First-principles data

Hf2ZrGeSi2N8 [C2]
functional: r2SCAN+rVV10
remark: doubtful: it includes the strain energy of another functional's geometry
HfGeSiN4–HfZrSiN4 mixing energy (I212121 endmembers as reference): 40.69 meV per atom